* amorphous HfO2 with 6.7 OH per nm², (cyclopentadienyl)tris(dimethylamido)hafnium adsorbed on a full inhibitor layer of hexafluoroacetylacetone (enol) (bound by Hhfac + OH* → C5HO2F6* + H2O; 2.5 per nm²), 1.19 nm² cell, gas at 10 Pa: transition-state theory on optB88-vdW//r2SCAN+rVV10 (remark: not checked against measurements; one patch of a glass that a learned potential made; with estimated vibrations) log10 of the equilibrium site occupancy (fraction of sites) by the intact molecule at 250 °C, neglecting reactions -6.6
* the reaction CH3NCH2* → CH3NCH* + H* on Mo(111): r2SCAN+rVV10//rev-vdW-DF2 (remark: the same calculation in rev-vdW-DF2 missed its lab check) reaction barrier measured from the adsorbed reactant 0.52 eV, saddle-point energy with respect to the gaseous reactant -2.05 eV
* monoclinic O₂Zr (space group P2₁/c, no. 14), Si interstitial (Siᵢ), chemical potentials referenced to the elemental phases: rev-vdW-DF2 with HSE06 band edges (remark: a lower state may be missing; an unsure finite-size correction; not checked against measurements) defect formation energy at mid-gap 0.21 eV, thermodynamically stable charge state at E_F = E_VBM + E_g/2 4 e
* gas-phase reaction Ag(dmap) + H2O → Ag(OH) + Hdmap, dmap: 1-dimethylamino-2-propoxo: ωB97M(2)//PBE0-D3(BJ) (remark: not checked against measurements) ΔH_rxn at 298 K 41.0 kJ/mol
* zinc-blende GaAs (space group F-43m), Ag on Ga's site, charge -2: DFT-r2SCAN diagonal element of the isotropic on-site force-constant matrix of Ag 6.1 eV/Å²
* F-covered amorphous Al₂O₃ (7.2 F atoms/nm²), ligand transfer F* + AlH(CH3)2 → H* + AlF(CH3)2, which hands H to a top Al atom (originally bonded to 2 O and 2 F), simulation cell with a 1.11 nm² cross-section parallel to the surface: r2SCAN+rVV10 (remark: one patch of a glass that a learned potential made; the surface is metastable, as it has a lower form) ZPE contribution to the adsorption energy of the unreacted adsorbed state 0.14 eV, ΔZPE of reaction (separated reactants → separated products) 0.02 eV
* gas-phase reaction CoCp(CO)2 → Co(CO)2 + Cp: a collision-limit estimate on ωB97M-V//PBE0-D3(BJ) with Lindemann falloff (remark: not checked against measurements; unsure, as CCSD(T) disagrees) log10 of the upper limit to the rate constant in s⁻¹ at 300 °C in 100 Pa of N₂ -10.0
* Al/Al(111), single adatom at an A-type step with alternating Al and Si edge atoms: r2SCAN+rVV10 (remark: the adatom is metastable, as it's lower once it enters or rearranges the surface; the added element's arrangement is assumed) energy at the lower step edge relative to the terrace -0.688 eV
* amorphous SiN:H containing 20 at.% hydrogen (modeled as Si₄₄N₆₂H₂₆), 5 cells, 132 atoms per cell: rev-vdW-DF2 on r2SCAN+rVV10 geometries (remark: the glass is a bond-switching model) calculated median zone-center bandgap with tail states included 3.49 eV
* N(CH₃)₃ transfer from adsorbed AlH₂(N(CH₃)₃) to the Ir(111) surface (leaving adsorbed AlH₂): rev-vdW-DF2 (remark: this method missed its lab check) reaction barrier measured from the adsorbed reactant 1.49 eV
* wurtzite BeO (space group P63mc), As on O's site: DFT-HSE06 (remark: the host's gap may be too narrow; not checked against measurements) acceptor level (1-/0) above E_v 4.63 eV, acceptor level (1-/0) below E_c 4.93 eV
* Yb-doped rocksalt AlN with 33.3% of the cation sites substituted, relaxed lattice parameters and positions (zero stress), one Al₃₂Yb₁₆N₄₈ SQS, no configurational averaging: DFT (LDA) (remark: not checked against measurements) a-axis lattice constant 4.316 angstrom
* tetragonal (P42/nmc) Hf0.5Zr0.5O2 with Te on 12.5% of the cation sites, stress-free, one quasi-random Hf14Zr14Te4O64 cell: r2SCAN+rVV10 (remark: the tetragonal cell is distorted, and is tetragonal only on average; the cell is held, and may deform if free) mean BEC of Te 5.35 e, mean BEC of Hf 5.31 e, mean BEC of Zr 5.39 e, mean BEC of O -2.68 e
* gaseous Fe(CO)3, name: tricarbonyliron: PBE0-D3(BJ)//ωB97X-D3(BJ) (remark: the singlet is spin-contaminated, so the true gap is probably about twice this) E(singlet) − E(triplet) 0.40 eV
* the reactant complex of the gas-phase reaction MoH2Cp2 + cyclo[OSiH2OSiH2OSiH2OSiH2] → MoH(OSiH2OSiH2OSiH2OSiH3)Cp2, singlet; second reactant: a molecular model of a siloxane ring of four Si; surface modeled: silica: r2SCAN-D4//ωB97X-D3(BJ) (remark: not checked against measurements) H_rel (298 K, separated reactants as zero) -27.9 kJ/mol
* an isolated pair of neutral He and Cr atoms, lowest electronic state found, relative to the separate atoms: scalar-relativistic ωB97M-V (remark: not checked against measurements) pair interaction energy at an interatomic distance of 2 Å 0.427 eV, pair interaction energy at an interatomic distance of 2.2 Å 0.298 eV, pair interaction energy at an interatomic distance of 2.4 Å 0.213 eV, pair interaction energy at an interatomic distance of 2.6 Å 0.153 eV, pair interaction energy at an interatomic distance of 2.8 Å 0.107 eV
* polar o-Hf₀.₅Zr₀.₅O₂ with 6.25% of the cations replaced by Si, biaxially strained (0%) (111) film, single Hf₁₅Zr₁₅Si₂O₆₄ SQS, coherent polarization reversal by exchange of the polar and nonpolar spacer layers: r2SCAN+rVV10 (remark: another path to the same state is lower) saddle-point volume per cation site 34.56 Å^3, calculated band gap (at the transition state) 4.97 eV
* monolayer NbOBr₂ in the NbOI₂ structure, +2% equibiaxial strain, uniform 180° polarization switching, no cell relaxation: DFT (LDA) (remark: not checked against measurements) switching barrier 21.45 meV per 8-atom cell
* B₄Ca₂Rh₅ (space group Fmmm, no. 69), r2SCAN-optimized geometry with lattice parameters a < b < c: DFT-HSE06 Fermi velocity averaged over the Fermi surface 5.35 ×10⁵ m/s
* interstitial O in amorphous In-Zn-O with an In/Zn atomic ratio of 1/3, at a site where it rests at charge 0 as a peroxide ion, with O bonded to Zn at 1.98 Å, In at 2.13 Å, and O bonded to Zn at 1.95 Å, Zn at 2.16 Å, Zn at 2.19 Å: HSE06 (relaxed in HSE06) (remark: a learned potential made the glass; not checked against measurements, and a related check on crystals missed; one site in one model) effective correlation energy U -0.26 eV
* low quartz (O₂Si), Sc substitutional on Si (Sc(Si)), total magnetic moment 1 μB for q = 0 and 0 μB for q = -1: DFT-r2SCAN (remark: such values missed their lab check) emission linewidth at 0 K for electron capture by the 0 charge state 0.54 eV
* amorphous multicomponent oxide with In, Ga and Zn cations in a mole ratio of 5:1:6, hydroxyl's O at an O vacancy holding two H (charge +2): HSE06 on r2SCAN geometries (remark: such values missed their lab check; a learned potential made the glass; some sites include a lasting rearrangement of the glass) mean magnitude of the ¹⁷O quadrupolar coupling constant C_Q over 4 sites 3.40 MHz, unsigned ¹⁷O QCC (C_Q), min. over 4 sites 2.72 MHz, largest absolute ¹⁷O NQCC (C_Q) of 4 oxygen sites 3.77 MHz, 1σ variation over 4 sites in the unsigned ¹⁷O NMR quadrupolar coupling C_Q 0.48 MHz
* otherwise H-terminated Si(001)-(2×1), reaction SiHCl(g) → SiHCl* (addition to dangling bonds; the Si atom bridges the two sites) at the two atoms of one dimer (bare Si and bare Si), cell cross-section 2.36 nm² parallel to the surface: HSE06-D3(BJ)//r2SCAN+rVV10 with a CCSD(T) cluster correction (remark: not checked against measurements) ΔE_rxn from the separated reactants to the product -3.11 eV
* gas-phase dissociation GaCl2(SMe) → GaCl(SMe) + Cl: r2SCAN-D4//ωB97X-D3(BJ) (remark: not checked against measurements) bond dissociation energy at 0 K 4.18 eV
* surface reaction BHOC(CH₃)(CHC(CH₃)(O))_ads → acac_ads + BH_ads on Co(0001), acac: acetylacetonate: harmonic transition-state theory on rev-vdW-DF2 (remark: this method missed its lab check on barriers) log₁₀ of the forward rate constant k_f (s⁻¹) at 200 °C 1.3, log₁₀ of the forward rate constant k_f (s⁻¹) at 300 °C 3.4, log₁₀ of the forward rate constant k_f (s⁻¹) at 400 °C 4.9, common logarithm of the rate constant of the back reaction in s⁻¹ per site, at 300 °C and unit coverages 7.7
* a-InGaZnO₄ model prepared by cooling at 3 K/ps, O atom (neighbours In at 2.06 Å (which has 6 O), In at 2.07 Å (5 O), In at 2.09 Å (5 O)), defect-free quenched configuration #2, spectral broadening 1 eV, measured ZnO peak used as the energy calibration standard: r2SCAN with half a core hole (remark: not checked against measurements; a learned potential made the glass) maximum cross-section σ_max of the 1st of 5 O K-edge absorption peaks 0.67 Mb, O K-edge XANES peak height (absolute cross section, 2nd of 5 peaks) 1.01 Mb, O K-edge NEXAFS cross section at the 3rd of 5 maxima 1.03 Mb, peak absorption cross section σ_peak at the oxygen K edge (4th peak out of 5) 0.61 Mb, peak absorption cross section σ_peak at the oxygen K edge (5th peak out of 5) 0.43 Mb
* 4H-CSi, complex of the C self-interstitial and the C self-interstitial (Cᵢ–Cᵢ), 4H polytype, charge +1, spin 1/2, about Cs symmetry, nucleus: C with 4 Si at 1.80 to 1.90 Å, 2.8 Å from the atom with the most spin, mean of 2 alike: DD-PBE0 on HSE06 geometries A_iso(¹³C) 17.0 MHz, dipolar part of the ¹³C hyperfine interaction, (A∥ − A_iso)/2 7.05 MHz, atomic spin population (Voronoi partitioning) 0.063 electrons
* a single Mo adatom on Ru(0001) under 1.5% of biaxial compression: transition-state theory on r2SCAN+rVV10 (remark: not checked against measurements) per-path rate constant for hopping in the lowest-barrier direction at 25 °C 320 s⁻¹, per-path rate constant for hopping in the lowest-barrier direction at 100 °C 32000 s⁻¹, per-path rate constant for hopping in the lowest-barrier direction at 250 °C 6.2e+06 s⁻¹, per-path rate constant for hopping in the lowest-barrier direction at 400 °C 1.1e+08 s⁻¹
* GaN (wurtzite), Zn content 8.33% and Hf content 8.33% of cation sites, (0001) epitaxial film, -2% biaxial strain, alloy modeled by one Ga₄₀Zn₄Hf₄N₄₈ SQS: r2SCAN+rVV10 calculated density 6.770 g/cm^3, effective polar phonon frequency (⊥ c) 562 cm-1, effective IR-active phonon frequency for E ∥ c 511 cm-1
* B20 AlPd, orientation-averaged, single crystal, diffuse surface scattering (p = 0): r2SCAN+SOC + a Boltzmann size-effect model (remark: not checked against measurements; its bulk resistivity comes from a calculation that missed its lab check; leaves out conduction by topological surface states) line resistivity at 295 K (5 nm CD, aspect ratio 1) 50.2 micro-ohm cm, line resistivity at 295 K (10 nm CD, aspect ratio 1) 31.8 micro-ohm cm, line resistivity at 295 K (20 nm CD, aspect ratio 1) 22.4 micro-ohm cm, line resistivity at 295 K (50 nm CD, aspect ratio 1) 16.8 micro-ohm cm
* ligand substitution in water (SO₄²⁻ + [La(H₂O)₉]³⁺ ⇌ [La(SO₄)(H₂O)₇]⁺ + 2 H₂O), ligand, in any protonation state: sulfate: LC-ωPBE-D3(BJ)/SMD//B3LYP-D4 with no outer waters (remark: the same calculation in ωB97M-V/SMD missed its lab check; the method's mean absolute error on like measurements is 8.8 log units) log10 of the stability constant at 25 °C 10.9
* bare monoclinic WO3(001), ordered monolayer of the phosphonic acid C8H19O3P (R-PO(OH)2 → RPO3H* + H*, R = octyl, H* on a surface anion), 1.84 molecules per nm², 1 per cell: rev-vdW-DF2 (remark: this kind of calculation missed its lab check; such tilts were far too large; protons moved, so the layer isn't quite the equation's product) chain tilt angle from the surface normal 71 degrees